Calculated properties

cubic Laves phase HfW₂, +3% uniaxial deformation along [111], cell otherwise fixed by PET-OMat-S (machine-learned potential) → strain energy per atom 16.65 meV atom⁻¹, longitudinal stress in uniaxial tension (+) or compression (−) 9.464 GPa
1T-stannic selenide in P3̄m1 by MACE-MPA-0+D3(BJ) (machine-learned potential) (remark: without LO-TO splitting) → highest-frequency Γ mode without LO–TO splitting 212 1/cm